Task: estimate the PET-OMat-S (machine-learned potential) result for InCu₂BaS₄ [I222].
Answer: arithmetic mean of the Voigt and Reuss shear moduli 16.43 GPa, polycrystalline Young's modulus (Hill) 44.74 GPa, Hill-averaged Poisson ratio 0.361, longitudinal wave speed cL in a polycrystal 4.046 km/s, transverse wave speed cT in a polycrystalline solid 1.886 km/s and elastic-constant Debye temperature TD 223.0 K

Task: estimate the GGA-PBEsol result for Ga₃Sr₂Ba [P-1].
Answer: arithmetic mean of the Voigt and Reuss shear moduli 13.60 GPa, polycrystalline Young's modulus (Hill) 34.18 GPa, highest Γ-point phonon frequency of the simulation cell 227.8 cm^-1, enthalpy of mixing ΔH_mix from the R-3m end members BaGa and SrGa 1.053 meV per atom, Hill-averaged Poisson ratio 0.257 and longitudinal wave speed cL in a polycrystal 3.143 km/s

Task: estimate the PET-MAD-S 1.6 (machine-learned potential) result for Cu₂Pd₃V [P4/mmm].
Answer: arithmetic mean of the Voigt and Reuss shear moduli 67.83 GPa, polycrystalline Young's modulus (Hill) 177.3 GPa, C11 251.0 GPa, C12 76.47 GPa, C13 131.0 GPa and C33 200.2 GPa

Q: What does PET-OMat-S (machine-learned potential) give for TiBa₂S₂Te₂ [I4/mmm]?
A: The arithmetic mean of the Voigt and Reuss shear moduli is 18.44 GPa, the polycrystalline Young's modulus (Hill) is 48.14 GPa, the C11 is 82.38 GPa, the C12 is 43.06 GPa, the C13 is 17.11 GPa and the C33 is 62.55 GPa.

Task: estimate the MACE-MPA-0 (machine-learned potential) result for SrGeSn₂O₆ [Imm2].
Answer: arithmetic mean of the Voigt and Reuss shear moduli 47.98 GPa, polycrystalline Young's modulus (Hill) 126.0 GPa, Hill-averaged Poisson ratio 0.313, longitudinal wave speed cL in a polycrystal 5.483 km/s, transverse wave speed cT in a polycrystalline solid 2.858 km/s and elastic-constant Debye temperature TD 395.4 K

Q: What does GGA-PBEsol give for indium orthophosphate (InPO₄) [I4₁/amd]?
A: The arithmetic mean of the Voigt and Reuss shear moduli is 60.54 GPa, the polycrystalline Young's modulus (Hill) is 159.8 GPa, the C11 is 231.6 GPa, the C12 is 39.44 GPa and the C13 is 126.8 GPa.

Q: What does MACE-MPA-0 (machine-learned potential) give for Cd₃HgS₂Se₂ [Pmm2]?
A: The arithmetic mean of the Voigt and Reuss shear moduli is 13.25 GPa, the polycrystalline Young's modulus (Hill) is 36.09 GPa, the Hill-averaged Poisson ratio is 0.362, the longitudinal wave speed cL in a polycrystal is 3.323 km/s, the transverse wave speed cT in a polycrystalline solid is 1.546 km/s and the elastic-constant Debye temperature TD is 169.8 K.

Task: estimate the PET-OMAD-S (machine-learned potential) result for AgCu₃Mg₄Sb₄ [P-43m].
Answer: arithmetic mean of the Voigt and Reuss shear moduli 31.78 GPa, polycrystalline Young's modulus (Hill) 82.24 GPa, highest Γ-point phonon frequency of the simulation cell 231.7 cm^-1, enthalpy of mixing ΔH_mix from the F-43m end members MgAgSb and MgCuSb 4.701 meV per atom, Hill-averaged Poisson ratio 0.294 and longitudinal wave speed cL in a polycrystal 4.250 km/s

Task: estimate the PET-OMat-S (machine-learned potential) result for Cs₄PI [R-3m].
Answer: arithmetic mean of the Voigt and Reuss shear moduli 2.03 GPa, polycrystalline Young's modulus (Hill) 5.48 GPa, C11 10.69 GPa, C12 6.62 GPa, C13 3.85 GPa and C33 7.61 GPa

Task: estimate the PET-OMat-S (machine-learned potential) result for V4AgAlC2 [P-6m2].
Answer: arithmetic mean of the Voigt and Reuss shear moduli 83.32 GPa, polycrystalline Young's modulus (Hill) 211.3 GPa, C11 290.9 GPa, C12 84.37 GPa, C13 92.60 GPa and C33 249.2 GPa

Q: What does PET-OMat-S (machine-learned potential) give for LiGePSe [R3m]?
A: The arithmetic mean of the Voigt and Reuss shear moduli is 18.46 GPa, the polycrystalline Young's modulus (Hill) is 47.64 GPa, the C11 is 78.81 GPa, the C12 is 28.06 GPa, the C13 is 17.27 GPa and the C33 is 62.72 GPa.

Task: estimate the PET-OMAD-S (machine-learned potential) result for gallium orthovanadate (GaVO₄) [I-4].
Answer: arithmetic mean of the Voigt and Reuss shear moduli 12.91 GPa, polycrystalline Young's modulus (Hill) 27.28 GPa, C11 33.05 GPa, C12 -13.98 GPa, C13 7.09 GPa and C33 34.02 GPa

Q: What does PET-OMAD-S (machine-learned potential) give for W₃TaC₂N₂ [P3m1]?
A: The arithmetic mean of the Voigt and Reuss shear moduli is 218.2 GPa, the polycrystalline Young's modulus (Hill) is 544.2 GPa, the C11 is 577.0 GPa, the C12 is 222.7 GPa, the C13 is 229.1 GPa and the C33 is 731.4 GPa.

Q: What does PET-OMat-S (machine-learned potential) give for VCa₃O₄ [P2/c]?
A: The arithmetic mean of the Voigt and Reuss shear moduli is 78.93 GPa, the polycrystalline Young's modulus (Hill) is 192.7 GPa, the Hill-averaged Poisson ratio is 0.221, the longitudinal wave speed cL in a polycrystal is 7.704 km/s, the transverse wave speed cT in a polycrystalline solid is 4.612 km/s and the elastic-constant Debye temperature TD is 643.6 K.

Task: estimate the PET-OMAD-S (machine-learned potential) result for Pt3Cd2Cu [P-3m1].
Answer: arithmetic mean of the Voigt and Reuss shear moduli 49.76 GPa, polycrystalline Young's modulus (Hill) 136.2 GPa, C11 239.2 GPa, C12 116.8 GPa, C13 145.9 GPa and C33 273.3 GPa

Task: estimate the SevenNet-0 (machine-learned potential) result for CoRhBaP₂ [I-4m2].
Answer: arithmetic mean of the Voigt and Reuss shear moduli 24.04 GPa, polycrystalline Young's modulus (Hill) 64.74 GPa, C11 123.6 GPa, C12 58.92 GPa, C13 49.65 GPa and C33 84.00 GPa

Task: estimate the PET-OMAD-S (machine-learned potential) result for AlGaNP [P222₁].
Answer: arithmetic mean of the Voigt and Reuss shear moduli 63.36 GPa, polycrystalline Young's modulus (Hill) 161.1 GPa, Hill-averaged Poisson ratio 0.271, Vickers hardness (empirical model) 9.568 GPa, longitudinal wave speed cL in a polycrystal 7.193 km/s and transverse wave speed cT in a polycrystalline solid 4.030 km/s

Task: estimate the GGA-PBEsol result for PbRaSe₂ [R-3m].
Answer: arithmetic mean of the Voigt and Reuss shear moduli 22.16 GPa, polycrystalline Young's modulus (Hill) 57.02 GPa, C11 71.31 GPa, C12 23.77 GPa and C13 36.76 GPa

Task: estimate the GGA-PBEsol result for BNbO₄ [I4₁/amd].
Answer: arithmetic mean of the Voigt and Reuss shear moduli 154.7 GPa, polycrystalline Young's modulus (Hill) 390.6 GPa, C11 538.0 GPa, C12 38.98 GPa and C13 186.6 GPa

Q: What does SevenNet-0 (machine-learned potential) give for Mg3ZnSTe3 [Pmm2]?
A: The arithmetic mean of the Voigt and Reuss shear moduli is 14.13 GPa, the polycrystalline Young's modulus (Hill) is 37.96 GPa, the highest Γ-point phonon frequency of the simulation cell is 322.6 cm^-1, the enthalpy of mixing ΔH_mix from the Pmm2 end members Mg₄STe₃ and Zn₄STe₃ is -21.15 meV per atom, the Hill-averaged Poisson ratio is 0.343 and the longitudinal wave speed cL in a polycrystal is 3.929 km/s.

Q: What does PET-MAD-S 1.6 (machine-learned potential) give for AlInMgSe₄ [I-4]?
A: The arithmetic mean of the Voigt and Reuss shear moduli is 18.05 GPa, the polycrystalline Young's modulus (Hill) is 45.95 GPa, the C11 is 48.86 GPa, the C12 is 21.12 GPa, the C13 is 29.19 GPa and the C33 is 47.82 GPa.

Q: What does SevenNet-0 (machine-learned potential) give for Al₄N₂PSb [Pm]?
A: The arithmetic mean of the Voigt and Reuss shear moduli is 32.15 GPa, the polycrystalline Young's modulus (Hill) is 86.17 GPa, the Hill-averaged Poisson ratio is 0.340, the longitudinal wave speed cL in a polycrystal is 6.040 km/s, the transverse wave speed cT in a polycrystalline solid is 2.974 km/s and the elastic-constant Debye temperature TD is 390.7 K.

Task: estimate the MACE-MPA-0 (machine-learned potential) result for YMn2SiP [I4mm].
Answer: arithmetic mean of the Voigt and Reuss shear moduli 75.11 GPa, polycrystalline Young's modulus (Hill) 187.1 GPa, C11 217.8 GPa, C12 83.52 GPa, C13 81.78 GPa and C33 178.2 GPa

Q: What does PET-OMat-S (machine-learned potential) give for Zr3MoPt2Si3 [Amm2]?
A: The arithmetic mean of the Voigt and Reuss shear moduli is 82.65 GPa, the polycrystalline Young's modulus (Hill) is 214.2 GPa, the Hill-averaged Poisson ratio is 0.296, the longitudinal wave speed cL in a polycrystal is 5.522 km/s, the transverse wave speed cT in a polycrystalline solid is 2.974 km/s and the elastic-constant Debye temperature TD is 387.0 K.

Q: What does PET-OMAD-S+D3(BJ) (machine-learned potential) give for Cd₄SSeTe₂ [P-42m]?
A: The arithmetic mean of the Voigt and Reuss shear moduli is 12.93 GPa, the polycrystalline Young's modulus (Hill) is 35.80 GPa, the C11 is 61.93 GPa, the C12 is 48.32 GPa, the C13 is 45.69 GPa and the C33 is 61.87 GPa.

Q: What does GGA-PBEsol give for GaAlN₂ [Pmn2₁]?
A: The arithmetic mean of the Voigt and Reuss shear moduli is 113.5 GPa, the polycrystalline Young's modulus (Hill) is 285.4 GPa, the Hill-averaged Poisson ratio is 0.257, the Vickers hardness (empirical model) is 17.14 GPa and the longitudinal wave speed cL in a polycrystal is 8.554 km/s.

Task: estimate the SevenNet-l3i5 (machine-learned potential) result for Y₅SbBi₄ [Immm].
Answer: arithmetic mean of the Voigt and Reuss shear moduli 24.18 GPa, polycrystalline Young's modulus (Hill) 63.31 GPa, Hill-averaged Poisson ratio 0.309, longitudinal wave speed cL in a polycrystal 3.444 km/s, transverse wave speed cT in a polycrystalline solid 1.810 km/s and elastic-constant Debye temperature TD 190.7 K

Task: estimate the PET-MAD-S 1.6 (machine-learned potential) result for ZnTiZr₂ [P4/mmm] (remark: doubtful: it relaxed to a cell whose proportions differ from the given one's by over 8%).
Answer: arithmetic mean of the Voigt and Reuss shear moduli 24.91 GPa, polycrystalline Young's modulus (Hill) 68.61 GPa, C11 125.4 GPa, C12 66.04 GPa, C13 90.28 GPa and C33 95.28 GPa

Q: What does PET-OMat-S (machine-learned potential) give for Ti₂HfC₂N [P3m1]?
A: The arithmetic mean of the Voigt and Reuss shear moduli is 169.3 GPa, the polycrystalline Young's modulus (Hill) is 413.4 GPa, the C11 is 471.2 GPa, the C12 is 138.7 GPa, the C13 is 135.0 GPa and the C33 is 462.2 GPa.

Task: estimate the SevenNet-0 (machine-learned potential) result for RhCuAg4 [Pmmm].
Answer: arithmetic mean of the Voigt and Reuss shear moduli 13.93 GPa, polycrystalline Young's modulus (Hill) 39.88 GPa, Hill-averaged Poisson ratio 0.431, longitudinal wave speed cL in a polycrystal 3.387 km/s, transverse wave speed cT in a polycrystalline solid 1.175 km/s and elastic-constant Debye temperature TD 156.6 K

Task: estimate the MACE-MPA-0 (machine-learned potential) result for AuGaO₃ [Cmmm].
Answer: arithmetic mean of the Voigt and Reuss shear moduli 53.81 GPa, polycrystalline Young's modulus (Hill) 140.3 GPa, highest Γ-point phonon frequency of the simulation cell 647.3 cm^-1, Hill-averaged Poisson ratio 0.304, longitudinal wave speed cL in a polycrystal 4.718 km/s and transverse wave speed cT in a polycrystalline solid 2.503 km/s

Task: estimate the GGA-PBEsol result for Au₂ThNa₂Te₄ [C2/m].
Answer: arithmetic mean of the Voigt and Reuss shear moduli 9.85 GPa, polycrystalline Young's modulus (Hill) 25.52 GPa, Hill-averaged Poisson ratio 0.295, longitudinal wave speed cL in a polycrystal 2.139 km/s, transverse wave speed cT in a polycrystalline solid 1.153 km/s and elastic-constant Debye temperature TD 124.1 K